Computed values

When ZrSiC₂ in P3m1 (+2.4% biaxial strain in the (0001) plane) is calculated with GW (G0W0 from r2SCAN), the calculated bandgap energy is 1.47 eV.
We ran LDA on indium arsenate (InAsO₄) in Cmcm and found that its calculated bandgap energy is 1.65 eV.
We ran HSE06 on V₂Pd in P4/nmm (at 4 GPa) (remark: doubtful: the k-mesh, or the interpolation on it, may be too coarse) and found that its wavenumber of the lowest-lying optical phonon at the Brillouin zone centre (negative if imaginary) is 79.55 cm-1.
When Cu₃AsSe₄ in P-43m is calculated with HSE12, the cell volume per atom is 21.6 Å3/atom.
When YMoSn in P4/nmm is calculated with r²SCAN (remark: without LO-TO splitting), the maximum zone-center phonon frequency (no LO-TO splitting) is 226 cm-1.
When MgCoMn₃O₈ in P6₃mc is calculated with PBEsol (remark: not the ground state), the calculated density is 4.811 g/cc, the avg. NN distance rNN is 1.882 angstrom, the a-axis lattice constant is 5.705 angstrom, the length of lattice vector c is 9.212 angstrom, the mean separation ⟨d⟩ between magnesium and its 4 closest neighbors is 2.050 angstrom and the mean separation ⟨d⟩ between cobalt and its 4 closest neighbors is 1.901 angstrom.
When AgPt in P4/nmm (4 + 4 superlattice) is calculated with HSEsol+SOC, the calculated bandgap energy is 0.00 eV.
When KB₃S₅ in P1 is calculated with r²SCAN, the wavenumber of the lowest-lying optical phonon at the Brillouin zone centre (negative if imaginary) is 71.44 cm-1, the average electronic part of the relative permittivity is 4.033 and the direction-averaged n(0) is 2.008.
When HRhS2 in Pmn21 is calculated with BEEF-vdW, the conduction-band effective mass is 0.32 mₑ.
We ran PBEsol on ZrGeO4 in I41/amd and found that its conduction-band effective mass is 0.57 mₑ.
When Ba4Bi2O in I4mm is calculated with r²SCAN, the calculated density is 6.159 g/cc, the avg. NN distance rNN is 3.054 angstrom, the a-axis lattice constant is 5.292 angstrom, the length of lattice vector c is 18.94 angstrom and the mean radius of the first coordination shell around the barium site is 3.557 angstrom.
We ran PET-OMAD-S (machine-learned potential) on Al5P4Sb in Imm2 and found that its Hill-averaged shear modulus GH is 36.45 GPa, its polycrystalline Young's modulus (Hill) is 93.97 GPa, its isotropic Poisson ratio (VRH) is 0.289, its empirical-model Hv is 5.503 GPa, its longitudinal wave velocity of the polycrystalline aggregate is 6.523 km s⁻¹ and its isotropic aggregate VS is 3.553 km s⁻¹.